Calculated properties

bare GaAs(110), surface Ga atom (bonded to 3 As, and to Br of the adsorbate; 0.2 Å below the adsorbate-free surface's top heavy atom) beside reacted HBr (split into Br (on Ga) and H (on As)), coverage 0.74 per nm²; r2SCAN+rVV10 (remark: other products may be lower); minimum bond distance r_min(Ga–As) 2.46 angstrom; longest Ga–As bond length 2.48 angstrom; bond length between surface Ga and adsorbate Br 2.38 angstrom